gas-phase reaction HfCp2Cl2 + H2O → HfCp2Cl(OH) + HCl | ωB97M(2)//PBE0-D3(BJ) (remark: not checked against measurements; the saddle lies below the separated products; the barrier from the reactants' complex may be much higher) | single-step enthalpy barrier at 298 K from separated reactants 30.1 kJ mol⁻¹
amorphous oxide of In and Zn in the atomic ratio 5:1, O atom (bonded to 3 In; 2.81 Å from the defect) at interstitial H (charge +1; as a hydroxyl; nearest metals Zn at 2.6 Å, In at 2.7 Å, Zn at 2.8 Å, In at 2.9 Å and In at 3.2 Å) | LAK on r2SCAN geometries (remark: such values missed their lab check; a learned potential made the glass) | ¹⁷O quadrupole coupling C_Q (eQV_zz/h) 4.25 MHz